gaseous SnMe3F, name: fluorotrimethyltin | G0W0@ωB97X-D3(BJ)//ωB97X-D3(BJ) | electron binding energy of occupied level 1, numbered downward from the highest with degenerate levels taken together: 10.6 eV
gaseous C2H2, name: acetylene | G0W0@ωB97X-D3(BJ)//ωB97X-D3(BJ) | electron binding energy of occupied level 1, numbered downward from the highest with degenerate levels taken together: 11.4 eV | electron binding energy of occupied level 2, numbered downward from the highest with degenerate levels taken together: 17.3 eV | electron binding energy of occupied level 3, numbered downward from the highest with degenerate levels taken together: 19.3 eV
gaseous RhI, name: rhodium monoiodide | G0W0@ωB97X-D3(BJ)//ωB97X-D3(BJ) (remark: not checked against measurements) | electron binding energy of occupied level 1, numbered downward from the highest with degenerate levels taken together: 8.4 eV | electron binding energy of occupied level 2, numbered downward from the highest with degenerate levels taken together: 8.6 eV | electron binding energy of occupied level 3, numbered downward from the highest with degenerate levels taken together: 9.3 eV | electron binding energy of occupied level 4, numbered downward from the highest with degenerate levels taken together: 9.9 eV | electron binding energy of occupied level 5, numbered downward from the highest with degenerate levels taken together: 10.3 eV | electron binding energy of occupied level 6, numbered downward from the highest with degenerate levels taken together: 10.4 eV
gaseous YCl2(SH), name: dichloro(sulfanyl)yttrium | G0W0@ωB97X-D3(BJ)//ωB97X-D3(BJ) (remark: not checked against measurements) | electron binding energy of occupied level 1, numbered downward from the highest with degenerate levels taken together: 10.1 eV | electron binding energy of occupied level 2, numbered downward from the highest with degenerate levels taken together: 10.6 eV | electron binding energy of occupied level 3, numbered downward from the highest with degenerate levels taken together: 11.8 eV | electron binding energy of occupied level 4, numbered downward from the highest with degenerate levels taken together: 12.1 eV | electron binding energy of occupied level 5, numbered downward from the highest with degenerate levels taken together: 12.4 eV | electron binding energy of occupied level 6, numbered downward from the highest with degenerate levels taken together: 12.9 eV
gaseous Mo(NtBu)2Br, name: bromobis(tert-butylimido)molybdenum | G0W0@ωB97X-D3(BJ)//ωB97X-D3(BJ) (remark: not checked against measurements) | electron binding energy of occupied level 1, numbered downward from the highest with degenerate levels taken together: 8.0 eV | electron binding energy of occupied level 2, numbered downward from the highest with degenerate levels taken together: 8.9 eV | electron binding energy of occupied level 3, numbered downward from the highest with degenerate levels taken together: 9.6 eV | electron binding energy of occupied level 4, numbered downward from the highest with degenerate levels taken together: 9.8 eV | electron binding energy of occupied level 5, numbered downward from the highest with degenerate levels taken together: 10.2 eV | electron binding energy of occupied level 6, numbered downward from the highest with degenerate levels taken together: 10.6 eV
gaseous La(NHMe)3, name: tris(methylamido)lanthanum | G0W0@ωB97X-D3(BJ)//ωB97X-D3(BJ) (remark: not checked against measurements) | electron binding energy of occupied level 1, numbered downward from the highest with degenerate levels taken together: 7.6 eV | electron binding energy of occupied level 2, numbered downward from the highest with degenerate levels taken together: 8.1 eV | electron binding energy of occupied level 3, numbered downward from the highest with degenerate levels taken together: 10.1 eV | electron binding energy of occupied level 4, numbered downward from the highest with degenerate levels taken together: 10.4 eV | electron binding energy of occupied level 5, numbered downward from the highest with degenerate levels taken together: 13.3 eV | electron binding energy of occupied level 6, numbered downward from the highest with degenerate levels taken together: 13.6 eV
gaseous XeF4, name: xenon tetrafluoride | G0W0@ωB97X-D3(BJ)//ωB97X-D3(BJ) | electron binding energy of occupied level 1, numbered downward from the highest with degenerate levels taken together: 13.2 eV
gaseous RuBr2, name: ruthenium dibromide | G0W0@ωB97X-D3(BJ)//ωB97X-D3(BJ) (remark: not checked against measurements) | electron binding energy of occupied level 1, numbered downward from the highest with degenerate levels taken together: 9.9 eV | electron binding energy of occupied level 2, numbered downward from the highest with degenerate levels taken together: 10.0 eV | electron binding energy of occupied level 3, numbered downward from the highest with degenerate levels taken together: 10.3 eV | electron binding energy of occupied level 4, numbered downward from the highest with degenerate levels taken together: 10.6 eV | electron binding energy of occupied level 5, numbered downward from the highest with degenerate levels taken together: 11.2 eV | electron binding energy of occupied level 6, numbered downward from the highest with degenerate levels taken together: 11.2 eV
gaseous PCl2(OiPr), name: dichloro(isopropoxy)phosphine | G0W0@ωB97X-D3(BJ)//ωB97X-D3(BJ) | electron binding energy of occupied level 1, numbered downward from the highest with degenerate levels taken together: 10.2 eV | electron binding energy of occupied level 2, numbered downward from the highest with degenerate levels taken together: 11.3 eV | electron binding energy of occupied level 3, numbered downward from the highest with degenerate levels taken together: 11.5 eV | electron binding energy of occupied level 4, numbered downward from the highest with degenerate levels taken together: 12.1 eV | electron binding energy of occupied level 5, numbered downward from the highest with degenerate levels taken together: 12.2 eV | electron binding energy of occupied level 6, numbered downward from the highest with degenerate levels taken together: 12.6 eV
gaseous HfCl4(NMe3), name: tetrachloro(trimethylamine)hafnium | G0W0@ωB97X-D3(BJ)//ωB97X-D3(BJ) (remark: not checked against measurements) | electron binding energy of occupied level 1, numbered downward from the highest with degenerate levels taken together: 11.0 eV | electron binding energy of occupied level 2, numbered downward from the highest with degenerate levels taken together: 11.1 eV | electron binding energy of occupied level 3, numbered downward from the highest with degenerate levels taken together: 11.6 eV | electron binding energy of occupied level 4, numbered downward from the highest with degenerate levels taken together: 12.0 eV | electron binding energy of occupied level 5, numbered downward from the highest with degenerate levels taken together: 12.1 eV | electron binding energy of occupied level 6, numbered downward from the highest with degenerate levels taken together: 12.4 eV
gaseous AlMe(NiPr2), name: (diisopropylamido)(methyl)aluminium | G0W0@ωB97X-D3(BJ)//ωB97X-D3(BJ) (remark: not checked against measurements) | electron binding energy of occupied level 1, numbered downward from the highest with degenerate levels taken together: 7.2 eV | electron binding energy of occupied level 2, numbered downward from the highest with degenerate levels taken together: 8.2 eV | electron binding energy of occupied level 3, numbered downward from the highest with degenerate levels taken together: 10.3 eV | electron binding energy of occupied level 4, numbered downward from the highest with degenerate levels taken together: 10.7 eV | electron binding energy of occupied level 5, numbered downward from the highest with degenerate levels taken together: 11.6 eV | electron binding energy of occupied level 6, numbered downward from the highest with degenerate levels taken together: 11.7 eV
gaseous Sc(OAc)3, name: tris(acetato)scandium | G0W0@ωB97X-D3(BJ)//ωB97X-D3(BJ) (remark: not checked against measurements) | electron binding energy of occupied level 1, numbered downward from the highest with degenerate levels taken together: 11.2 eV | electron binding energy of occupied level 2, numbered downward from the highest with degenerate levels taken together: 11.4 eV | electron binding energy of occupied level 3, numbered downward from the highest with degenerate levels taken together: 11.9 eV | electron binding energy of occupied level 4, numbered downward from the highest with degenerate levels taken together: 12.3 eV | electron binding energy of occupied level 5, numbered downward from the highest with degenerate levels taken together: 14.1 eV | electron binding energy of occupied level 6, numbered downward from the highest with degenerate levels taken together: 14.7 eV